Calculated properties

## CsTmZnTe3 in Cmcm, N on Te's site, site 8f at 0 0.38 0.55, in the growth that favours it most
r2SCAN+rVV10 with HSE06 band edges results
remark: further charges may be stable
formation energy with the Fermi level at midgap: 1.50 eV

## CsKZrS3 in C2/c, Tb substituting for K (TbK), under the most favorable growth conditions for the defect
r2SCAN+rVV10 with HSE06 band edges results
remark: further charges may be stable
formation energy with the Fermi level at midgap: 0.47 eV